Within GW (G₀W₀@r2SCAN), CsI<sub>2</sub> (C2/m) is found to have a calculated smallest direct gap of 3.300 eV.
CaPbC<sub>4</sub>N<sub>4</sub>S<sub>4</sub> (C2) was studied in r²SCAN (remark: without LO-TO splitting), where its highest zone-center phonon equals 2085 cm⁻¹.